Si2=N• dangling bond near the Si3N4/polar Al0.25Ga0.75N interfaces, 3.3 Å into the amorphous Si3N4 from interface 1, the metal face, (0001), of Al0.25Ga0.75N against Si3N4; TASK (remark: one site in one model; shallow levels aren't counted; the defect moves or rebonds away from this site); equilibrium charge state with EF = E_VBM of Al0.25Ga0.75N: 0.00 e; charge state with the lowest formation energy for EF at the CBM of Al0.25Ga0.75N: -1 e
Al2O3/Al0.25Ga0.75N(0001) interface with a nearby oxygen vacancy, Ga-face (0001) Al0.25Ga0.75N/a-Al2O3 interface 1, site 4.8 Å into the Al2O3, bonded to 3 Al; r2SCAN meta-GGA (remark: one site in one model; shallow levels aren't counted; a nearby site is lower; a lower state of another sort isn't counted; a lower structure may be missing); equilibrium charge state with EF = E_VBM of Al0.25Ga0.75N: 2 e; charge state with the lowest formation energy for EF at the CBM of Al0.25Ga0.75N: 0.00 e